Simulation summary

## Ir (No. 225), Ar–vacancy complex, Ar next to 12 Ir
r2SCAN meta-GGA results
energy quantum of the softest of the three localised argon vibrations with the host held fixed: 24 meV
intermediate ħω of the three localized Ar modes in a rigid host lattice: 24 meV
vibrational quantum hν of Ar in a rigid host (stiffest of three modes): 24 meV